First-principles data

trigonal KLiBe₂P₂ [P3̄m1] by PET-MAD-S 1.6 (machine-learned potential) → energy of formation -0.60 eV per atom
monoclinic Li₃AgGe₂O₆ [P2₁] by r²SCAN (remark: doubtful: the cell and its end members may not have kept one structure) → energy of mixing from Ag2GeO3 and Li2GeO3 in the P212121 structure 11.18 meV/atom
orthorhombic Pt₂CuAl [Pmmm] by PET-MAD-S 1.6 (machine-learned potential) → elastic Debye temperature 322.8 K
cubic CaAlF₆ [Fm3̄m], -0.75% uniaxial strain parallel to [111] by PET-MAD-S 1.6 (machine-learned potential) → energy relative to the unstrained cell 0.057 meV/atom, uniaxial stress, positive in tension -0.158 GPa
monoclinic CdHg₂S₂Se [C2] by r²SCAN → mean electron mass 0.45 electron masses
BaIr2Ni [R3m] by PET-OMat-S (machine-learned potential) → volume 23.0 Å³ per atom
cubic BeTe [F4̄3m], +0.75% uniaxial strain parallel to [001] by MACE-MPA-0 (machine-learned potential) → volume 23.2 Å³ per atom
monoclinic Sn₂TiTe₆ [C2/m] by r²SCAN+rVV10 → density of states within about 0.2 eV of the Fermi level 0.430 states/eV per atom, shear modulus (Hill average) 12.43 GPa, Young's modulus (Hill average) 32.48 GPa, Poisson's ratio (Hill average) 0.306
Ti2ZnN [R-3m] by PET-OMat-S (machine-learned potential) (remark: without LO-TO splitting) → top optical phonon 608 cm⁻¹
trigonal PbClI [P3m1], at the lattice parameters of CaClI by r²SCAN+rVV10 → calculated band gap 2.93 eV
orthorhombic CsClF₂ [Pnnm] by r²SCAN → calculated band gap 4.29 eV
Ca4B2O6BrCl [P3m1] by DD-r²SCANH → calculated band gap 6.60 eV
orthorhombic FrAuS [Cmcm] by r²SCAN+D3(BJ) → mean electronic relative permittivity 4.274, long-wavelength refractive index (mean over directions) 2.067
Si3Ge2Sn [P3m1], -1.6% uniaxial strain along [0001] by PBEsol+SOC → density of states within about 0.2 eV of the Fermi level 0.080 states/eV per atom
monoclinic GaAlS₂Se [Cm], uniaxial [010] strain of +2.4%, laterally clamped by GGA-PBEsol → energy relative to the unstrained cell 3.670 meV/atom, uniaxial stress, positive in tension 2.264 GPa
monoclinic HgGa₂Se₂ [C2/m] by GW (G0W0 from PBEsol) → calculated band gap 1.73 eV
monoclinic Cs₄AuCuAs₂ [C2/m], uniaxial [100] strain of +1.5%, laterally clamped by HSE → calculated smallest direct gap 1.698 eV
rhombohedral CsFeF₆ [R3̄m] by B1WC → volume 17.5 Å³ per atom
monoclinic Zr₅Mo [C2/m], biaxial ε_∥ = +2.4%, (001) plane by PET-OMat-S (machine-learned potential) → lowest optical phonon at the zone centre (negative if imaginary) 32.27 cm⁻¹
rhombohedral IrCo₄ [R3̄m] by HSE → calculated band gap 0.00 eV
Ca2PbWO6 [C2/m] by OFR2 → hole mass (harmonic mean over directions) 0.557 m_e
monoclinic RbO₂F₂ [C2/m] by GGA-PBEsol → volume 20.4 Å³ per atom
hexagonal SnCdSe₂ [P6₃mc], at the lattice parameters of SnZnSe₂ by rVV10 → calculated band gap 0.00 eV
NiTa [P4/nmm] by GGA-PBEsol (remark: without LO-TO splitting) → top optical phonon 226 cm⁻¹